Ba₂ScBiN₆ [No. 123], uniaxial [110] strain of +0.8% by HISS -> density of states N(E) averaged over approximately E_F ± 0.2 eV 0.585 states/eV per atom, energy difference ΔE with respect to the unstrained lattice -0.894 meV per atom, longitudinal stress in uniaxial tension (+) or compression (−) -0.965 GPa
UGeSe [No. 139] by LDA (VWN) -> density of states N(E) averaged over approximately E_F ± 0.2 eV 1.810 states/eV per atom, spin polarisation near the Fermi level 68.98 %, maximum local spin moment 1.600 Bohr magnetons; vs experimental value: ordered moment 0.3 μB (UGeTe type, for U)
copper iron disulfide (CuFeS₂) [No. 82], uniaxial [001] strain of +4.5% by DFT (PBEsol) -> density of states N(E) averaged over approximately E_F ± 0.2 eV 0.349 states/eV per atom, maximum local spin moment 2.782 Bohr magnetons, energy difference ΔE with respect to the unstrained lattice 4.441 meV per atom, longitudinal stress in uniaxial tension (+) or compression (−) 1.958 GPa; vs experimental value: unstrained CuFeS2 (I-42d): ordered moment 3.85 μB (for Fe)
Sn₄C₂TeSe [No. 187], P = 9 GPa by rMS-RPBEl (remark: doubtful) -> density of states N(E) averaged over approximately E_F ± 0.2 eV 0.362 states/eV per atom
In2VCl5Br [I4mm] by vdW-DF2 -> density of states N(E) averaged over approximately E_F ± 0.2 eV 0.609 states/eV per atom, spin polarisation near the Fermi level 99.19 %, maximum local spin moment 1.244 Bohr magnetons
Mg₂HfIn [No. 123] by DFT (PBEsol) -> density of states N(E) averaged over approximately E_F ± 0.2 eV 0.446 states/eV per atom, Fermi-surface average of v_F 5.082 10⁵ m/s
Ta₄Au [No. 69] by r2SCAN meta-GGA -> density of states N(E) averaged over approximately E_F ± 0.2 eV 0.907 states/eV per atom
MnFe2Pt2Co [P4/mmm] by revTPSS -> density of states N(E) averaged over approximately E_F ± 0.2 eV 0.492 states/eV per atom, spin polarisation near the Fermi level -39.58 %, maximum local spin moment 3.824 Bohr magnetons
HfWSe2Te2 [P3m1], at 1.5 GPa by rMS-RPBEl -> density of states N(E) averaged over approximately E_F ± 0.2 eV 0.287 states/eV per atom
elemental manganese (Mn) [No. 194], P = 15 GPa by TASK -> density of states N(E) averaged over approximately E_F ± 0.2 eV 1.151 states/eV per atom
Co5Ni2 [C2/m] by r2SCAN meta-GGA -> density of states N(E) averaged over approximately E_F ± 0.2 eV 0.815 states/eV per atom, spin polarisation near the Fermi level -66.16 %, maximum local spin moment 1.883 Bohr magnetons
CoSiPt4 [Cmmm] by DFT (PBEsol) -> density of states N(E) averaged over approximately E_F ± 0.2 eV 0.683 states/eV per atom, spin polarisation near the Fermi level -24.55 %, maximum local spin moment 1.511 Bohr magnetons, MAE (positive for easy axis) -0.847 meV per atom, K_MCA (> 0 for an easy axis) -9.882 MJ/m³, orbital moment m_orb of the most strongly magnetic element 0.053 Bohr magnetons
LaPtAlO₆ [No. 149], (101̄0)-plane biaxial strain: -3% by r2SCAN meta-GGA -> density of states N(E) averaged over approximately E_F ± 0.2 eV 0.858 states/eV per atom, energy difference ΔE with respect to the unstrained lattice 16.05 meV per atom, avg. in-plane stress (+ = tension) -6.478 GPa
W₂GeSn₃ [No. 8], under +2.25% shear between [010] and [001] by DFT (PBEsol) -> density of states N(E) averaged over approximately E_F ± 0.2 eV 0.309 states/eV per atom, energy difference ΔE with respect to the unstrained lattice 3.966 meV per atom, shear stress 3.125 GPa
Fe3CoPt2 [P2/m], -1.2% biaxial strain in the (010) plane by TM -> density of states N(E) averaged over approximately E_F ± 0.2 eV 0.502 states/eV per atom, spin polarisation near the Fermi level -38.36 %, maximum local spin moment 2.871 Bohr magnetons
CaMg₆Lu [No. 187] by PBEsol+U -> density of states N(E) averaged over approximately E_F ± 0.2 eV 0.767 states/eV per atom, Voigt–Reuss–Hill shear modulus 15.60 GPa, Young's modulus (Voigt–Reuss–Hill average) 40.99 GPa, C11 55.00 GPa, C12 38.40 GPa, C13 15.64 GPa
FeAl₆Ge₂ [No. 189] by DFT-LDA -> density of states N(E) averaged over approximately E_F ± 0.2 eV 0.285 states/eV per atom
LaYZn₂Ga₂ [No. 164] by LDA (VWN) -> density of states N(E) averaged over approximately E_F ± 0.2 eV 0.529 states/eV per atom
Cu₂SnO₂Te [No. 44] by PBEsol+U -> density of states N(E) averaged over approximately E_F ± 0.2 eV 0.193 states/eV per atom
SrAlBi₂ [No. 123] by r2SCAN+SOC -> density of states N(E) averaged over approximately E_F ± 0.2 eV 0.408 states/eV per atom, Fermi-surface average of v_F 6.980 10⁵ m/s
Ag₄Si₃ [No. 107], same cell size and shape as Ag₄Al₃ by DFT (PBEsol) (remark: doubtful) -> density of states N(E) averaged over approximately E_F ± 0.2 eV 0.361 states/eV per atom
ZrTiN₂ [No. 12], uniaxial ε_[100] = -4.5%, ε_⊥ = 0 by DFT (PBEsol) -> density of states N(E) averaged over approximately E_F ± 0.2 eV 0.359 states/eV per atom, energy difference ΔE with respect to the unstrained lattice 33.55 meV per atom, longitudinal stress in uniaxial tension (+) or compression (−) -22.80 GPa
Ca₂Rh₃Zn [No. 166] by HSE06 hybrid DFT -> density of states N(E) averaged over approximately E_F ± 0.2 eV 0.293 states/eV per atom
Mg₂Zr₂Mn [No. 139], uniaxial [110] strain of -1% by vdW-DF -> density of states N(E) averaged over approximately E_F ± 0.2 eV 0.778 states/eV per atom